Simulation summary

| formula | space group | system | functional | remark | result |
|---|---|---|---|---|---|
| Cd2MgSe3 | No. 164 | - | DFT-PBEsol | without LO-TO splitting | highest-frequency Γ mode without LO–TO splitting 261 cm⁻¹ |
| ScLa3S6 | No. 156 | - | vdW-DF3-opt2 | - | atomic volume 24.5 Å3/atom |
| Hg2Zn2Se3Te | Pm | - | mBJ | - | calculated min. direct gap 0.871 eV |
| TaNb3AsBi3 | No. 25 | +2.4% uniaxial strain along [010], other dimensions held | DFT-PBEsol | without LO-TO splitting | highest-frequency Γ mode without LO–TO splitting 234 cm⁻¹ |
| ZrCu2P2 | No. 164 | +4.5% uniaxial strain along [0001] | hybrid DFT (HSE06) | - | atomic volume 15.9 Å3/atom |
| Ga6Sr5Ba | No. 8 | - | DFT (LDA) | doubtful: it includes the strain energy of another functional's geometry | alloy formation enthalpy from the R-3m parent compounds BaGa and SrGa 1.659 meV per atom |
| Bi2Cd4O | No. 139 | - | r2SCAN+rVV10 | - | atomic volume 23.3 Å3/atom |
| Ni2IrNb3 | No. 123 | - | DFT-PBEsol | - | atomic volume 14.5 Å3/atom |